DFT results

- EuLa2O4I [P4/mmm]: PBEsol volume 20 Å³/atom
- Sr2ZnNi3Si4N2 [C222, No. 21]: PET-OMat-S (machine-learned potential) volume 15 Å³/atom
- RbAgCaH4 [I4mm, No. 107]: OFR2 volume 18 Å³/atom
- AlB3P4 [R3m]: GFN1-xTB (tight binding) volume 14 Å³/atom